wurtzite ZnO in P63mc, interstitial H, charge +1, C3v symmetry; RPBE at r2SCAN's lattice; bond length H-O (at the defect): 0.971 Å
monoclinic Ga2O3, interstitial hydrogen atom, Cs geometry, charge q = +1; PBEsol at r2SCAN's lattice; bond length H-O (at the defect): 1.150 Å; distance H···O (to the nearest acceptor that the defect's H faces): 1.284 Å
GaInO4Zn in P2/m, #10, defect pair of an interstitial hydrogen atom and a zinc vacancy, Cs-symmetry configuration with q = -1, row-wise Ga–Zn order; HSE06 at r2SCAN's lattice; bond length H-O (at the defect): 0.975 Å; distance H···O (to the nearest acceptor that the defect's H faces): 2.352 Å
alpha-quartz SiO2 in P3221, interstitial H, charge +1, C1 symmetry; PBEsol at r2SCAN's lattice (remark: may depend on the cell's size and k-points); bond length H-O (at the defect): 1.036 Å; distance H···O (to the nearest acceptor that the defect's H faces): 1.71 Å
monoclinic O2Zr in P21/c, #14, defect pair of an interstitial hydrogen atom and substitutional calcium on the zirconium site, defect charge -1, C1 point symmetry; r2SCAN; bond length H-O (at the defect): 0.990 Å; distance H···O (to the nearest acceptor that the defect's H faces): 1.754 Å; net spin moment: 0 μB
hexagonal La2O3 in P-3m1, interstitial H, charge +1, Cs symmetry; HSE06 at r2SCAN's lattice (remark: the structure may be metastable in r2SCAN); bond length H-O (at the defect): 0.968 Å; distance H···O (to the nearest acceptor that the defect's H faces): 2.001 Å
baddeleyite-type HfO2, defect pair of an interstitial hydrogen atom and substitutional barium on the hafnium site, defect charge -1, C1 point symmetry; HSE06 at r2SCAN's lattice; bond length H-O (at the defect): 0.973 Å; distance H···O (to the nearest acceptor that the defect's H faces): 1.834 Å
hafnon (HfO4Si), defect pair of an interstitial hydrogen atom and a hafnium vacancy, defect charge -3, C1 point symmetry; r2SCAN; bond length H-O (at the defect): 0.975 Å; distance H···O (to the nearest acceptor that the defect's H faces): 2.188 Å; net spin moment: 0 μB
bixbyite In2O3, defect pair of an interstitial hydrogen atom and substitutional zinc on the indium site, defect charge 0, C1 point symmetry; r2SCAN; bond length H-O (at the defect): 1.007 Å; distance H···O (to the nearest acceptor that the defect's H faces): 1.626 Å; net spin moment: 0 μB
alpha-Al2O3, defect pair of an interstitial hydrogen atom and an aluminum vacancy, defect charge -2, C1 point symmetry; RPBE at r2SCAN's lattice; bond length H-O (at the defect): 0.993 Å; distance H···O (to the nearest acceptor that the defect's H faces): 2.09 Å
HfO4Zr in Pc, #7, defect pair of an interstitial hydrogen atom and substitutional lanthanum on the hafnium site, polar orthorhombic phase, alternating Hf and Zr (001) layers, charge state 0, C1 symmetry; r2SCAN; bond length H-O (at the defect): 0.972 Å; distance H···O (to the nearest acceptor that the defect's H faces): 1.925 Å; net spin moment: 0 μB
anatase (O2Ti), defect pair of an interstitial hydrogen atom and a titanium vacancy, defect charge -3, C1 point symmetry; r2SCAN; bond length H-O (at the defect): 0.987 Å; distance H···O (to the nearest acceptor that the defect's H faces): 1.731 Å; net spin moment: 0 μB
rutile SnO2 in P42/mnm, vacancy of Sn next to interstitial H, charge -3, C1 but nearly Cs symmetry; HSE06 at r2SCAN's lattice (remark: further local modes may be missing); bond length H-O (at the defect): 0.977 Å; distance H···O (to the nearest acceptor that the defect's H faces): 2.403 Å
B1 MgO, defect pair of an interstitial hydrogen atom and a magnesium vacancy, defect charge -1, tetragonal C4v symmetry; PBEsol at r2SCAN's lattice; bond length H-O (at the defect): 0.999 Å; distance H···O (to the nearest acceptor that the defect's H faces): 2.424 Å